Calculated properties

We ran r²SCAN on the La-H pair (La_Hf–H_i) in monoclinic HfO2 (in the q = 0 charge state) and found that its net Bader charge of one hafnium atom located 2.9 Å from the centre of the defect is 2.65 e, its net Bader charge of one oxygen atom located 2.9 Å from the centre of the defect is -1.29 e, its net Bader charge of one hafnium atom located 3.2 Å from the centre of the defect is 2.64 e, its net Bader charge of one oxygen atom located 3.3 Å from the centre of the defect is -1.36 e, its net Bader charge of one oxygen atom located 3.4 Å from the centre of the defect is -1.34 e and its net Bader charge of one oxygen atom located 3.6 Å from the centre of the defect is -1.35 e.